| Formula | Space group | System | Method | Remark | Result |
|---|---|---|---|---|---|
| TiHf₂B₆ | P6/mmm | - | r²SCAN | - | phonon resistivity ρ_ph perpendicular to c at T = 300 K 5.617 uOhm cm; phonon contribution to the c-axis resistivity at 300 K 6.841 uOhm cm; electron-phonon coupling constant λ 0.126; electronic mean free path at T = 300 K 39.78 nm |
| ScBiS3 | R3c | +1.6% uniaxial strain along [1-100] | GGA-PBEsol | without LO-TO splitting | highest phonon wavenumber at q = 0 (without LO–TO splitting) 335 cm-1 |
| NbGa₃ | I4/mmm | uniaxial strain ε = +0.8% along [001] | PBEsol+SOC | - | calculated energy gap 0.00 eV |
| PbZn₃Se₃Te | P3m1 | - | r²SCAN | - | mean atomic volume 27.2 Å^3/atom |
| K2NaH2F | Cm | +2.4% biaxial strain in the (001) plane, other dimensions held | r²SCAN | without LO-TO splitting | highest phonon wavenumber at q = 0 (without LO–TO splitting) 890 cm-1 |
| Sr₅Ga | P4/mmm | - | r²SCAN | - | phonon resistivity ρ_ph perpendicular to c at T = 300 K 35.64 uOhm cm; phonon contribution to the c-axis resistivity at 300 K 38.62 uOhm cm; electronic mean free path at T = 300 K 10.64 nm |
| VWRhPt | Pmmm | - | HSE12 | without LO-TO splitting | highest phonon wavenumber at q = 0 (without LO–TO splitting) 250 cm-1 |
| CoNi₃Fe₂ | P2/m | - | GGA-PBEsol | - | frequency of the lowest Γ-point optical mode (negative values denote imaginary frequencies) 125.3 cm-1 |
| BaAl₂As₂ | R3̄m | - | MACE-MPA-0 (machine-learned potential) | - | elastic stiffness c44 40.03 GPa; VRH Poisson's ratio 0.257; v_L (polycrystal) 4.705 km/s; transverse sound velocity v_t of the polycrystalline aggregate 2.690 km/s; θ_D^el 297.8 K |
| VAsO5 | P4/nmm | - | rVV10 | doubtful: two programs disagree under rVV10 | average electron effective mass 1.42 m0 |
| SnSe₂ (stannic selenide) | I4̄2d | -4.5% [110] uniaxial strain, lateral dimensions fixed | GGA-PBEsol | doubtful: it relaxed to a cell whose proportions differ from the given one's by over 8% | strain energy per atom 5.254 meV per atom; uniaxial tensile stress (negative in compression) -1.415 GPa |
| Sc₃HfZr₂Ni₆ | C2/m | - | SCAN+rVV10 | doubtful: it includes the strain energy of another functional's geometry | ΔH_f -0.47 eV/atom |
| AuAsO₄ | I4̄ | - | MACE-MPA-0 (machine-learned potential) | - | mean atomic volume 14.7 Å^3/atom |
| CaLuNO | Pmma | - | r²SCAN-L | - | calculated direct band gap 1.578 eV |
| NiCuAl | Imma | in the TiCuAl lattice | GGA-PBEsol | - | calculated energy gap 0.00 eV |
| ZrIr2Li | P4/mmm | - | r²SCAN | - | phonon resistivity ρ_ph perpendicular to c at T = 300 K 17.34 uOhm cm; phonon contribution to the c-axis resistivity at 300 K 32.96 uOhm cm; electron-phonon coupling constant λ 0.595; electronic mean free path at T = 300 K 6.724 nm |